| crystal | space group | case | theory | remark | result |
|---|---|---|---|---|---|
| Hf2Au | I4/mmm | (001) surface, 17.3 Å film | PBEsol | - | average nearest-neighbor distance 2.920 Å; separation of the film's two opposite outermost atomic planes 15.10 Å; closest atom–atom distance 2.909 Å |
| (11-20)-oriented CoFe surface | No. 187 | 6.2 Å thick | PBE | not the ground state | largest atomic spin magnetic moment 2.892 Bohr magnetons |
| ScGaAlInO6 | R3 | Zr substituting for Sc, 1 in 4 | LDA | - | calculated largest Eg near the Fermi energy 3.145 eV; calculated energy separation between the highest filled and lowest empty states 0.000 eV |
| Ni₂In₃ | No. 164 | Cd substitutional on In (11-fold site), 1 out of 18 | LDA | - | DOS within ~0.4 eV of EF 0.359 states/eV per atom |